Compound  Symmetry  System  expt.  Functional  Result
NbW  Cmmm  ε_[010] = -1.5%, uniaxial  -  optB88-vdW  electronic density of states near the Fermi level (within about 0.2 eV) 0.603 states/eV per atom; mean Fermi speed 7.803 10⁵ m/s; elastic strain energy 2.536 meV atom⁻¹; uniaxial stress σ (positive in tension) -3.176 GPa
FeMnB8  P2/m  -  -  LDA  electronic density of states near the Fermi level (within about 0.2 eV) 0.213 states/eV per atom; spin polarization near the Fermi level -5.95 %; highest spin magnetic moment among all atomic sites 0.479 μ_B
InC  Fm-3m  at the lattice parameters of InN  -  SCAN  electronic density of states near the Fermi level (within about 0.2 eV) 0.468 states/eV per atom; mean Fermi speed 8.496 10⁵ m/s
AlBAs2  C2/m  on the lattice of AlBSb2  -  rev-vdW-DF2  electronic density of states near the Fermi level (within about 0.2 eV) 0.421 states/eV per atom
LaCo2B2  I4/mmm  -  -  revTPSS  electronic density of states near the Fermi level (within about 0.2 eV) 0.444 states/eV per atom
zinc-blende nickel oxide  F-43m  -  NiO (phase not stated): ordered moment = 1.9 μB (for Ni, antiferromagnetic ordered phase)  PBE  electronic density of states near the Fermi level (within about 0.2 eV) 0.906 states/eV per atom; mean Fermi speed 2.454 10⁵ m/s; spin polarization near the Fermi level -50.53 %; highest spin magnetic moment among all atomic sites 1.429 μ_B
Fe2Pt2PdNi  Cm  +2.4% uniaxial strain along [100]  -  LDA  electronic density of states near the Fermi level (within about 0.2 eV) 0.960 states/eV per atom; spin polarization near the Fermi level -43.20 %; highest spin magnetic moment among all atomic sites 2.785 μ_B; elastic strain energy 5.196 meV atom⁻¹; uniaxial stress σ (positive in tension) 5.413 GPa
MoTiC2  R-3m  -  -  LDA  electronic density of states near the Fermi level (within about 0.2 eV) 0.326 states/eV per atom; mean Fermi speed 5.378 10⁵ m/s